At the DFT-r2SCAN level, BaTa2O6 (Fm-3m, cubic) shows an E_f of -3.2 eV per atom.

According to DFT-r2SCAN, La2Pt6H (Fm-3m, cubic) (spin-unpolarized) has an E_f of -0.8 eV per atom.

According to r²SCAN+rVV10, Bi2AuTe5 (R-3m, rhombohedral) has an E_f of -0.1 eV per atom.

According to DFT-r2SCAN, ScIr4In4 (I-4m2) has an E_f of -0.5 eV per atom.

According to DFT-r2SCAN, NpWO6 (P-1, triclinic) has an E_f of -2.6 eV per atom.

At the DFT-r2SCAN level, ordered W0.8Mo0.2C (Amm2, orthorhombic) shows an E_f of -0.2 eV per atom.

According to DFT-r2SCAN, Ga15AlO16(OH)16 (Pm, monoclinic) has an E_f of -1.8 eV per atom.

According to DFT-r2SCAN, Zr2ON2 (C2/m, monoclinic) has an E_f of -2.3 eV per atom.